{"compound": "rhombohedral YOF", "system": "Au interstitial (Au_i)", "method": "r²SCAN", "Bader charge of the Au atom in charge state +4 [e]": 1.15, "Bader charge of the Au atom in charge state +3 [e]": 0.99, "Bader charge of the Au atom in charge state +1 [e]": 0.42}
{"compound": "ZrSiO4", "space_group": "I41/amd", "system": "interstitial Au", "method": "r²SCAN", "remark": "this charge state isn't settled", "Bader charge of the Au atom in charge state -2 [e]": -0.74, "Bader charge of the Au atom in charge state -4 [e]": -1.46}
{"compound": "BN", "space_group": "F-43m, cubic", "system": "Au interstitial (Au_i)", "method": "r²SCAN", "remark": "the guest may have taken a host atom's site; may be far off, from a poor partition", "Bader charge of the Au atom in charge state +2 [e]": 0.70, "Bader charge of the Au atom in charge state +1 [e]": 0.55, "Bader charge of the Au atom in charge state -1 [e]": 0.35}
{"compound": "In3AlAs4", "space_group": "P-43m, cubic", "system": "Au interstitial (Au_i), alloy with ordered site occupancies", "method": "r2SCAN+rVV10", "Bader charge of the Au atom in charge state +1 [e]": -0.48}